First-principles data

Task: estimate the HSE06+D3 result for GeBrF3 (space group No. 36) (at 3 GPa).
Answer: cell volume per atom 17.5 Å³/atom

Q: What does SevenNet-l3i5 (machine-learned potential) give for FeCo2Se4 (space group C2/m)?
A: The cell volume per atom is 16.7 Å³/atom.